Simulation summary

Ge₃SiC (Cm), silicon-site aluminum (next to 1 C), 16.7% Al / r2SCAN+D3(BJ)-ATM / N(E) within ~0.4 eV of EF: 0.074 states/eV per atom
ZrCoSiGe (R3m), silicon-site arsenic, 25% As / DFT (r2SCAN) / N(E) within ~0.4 eV of EF: 0.491 states/eV per atom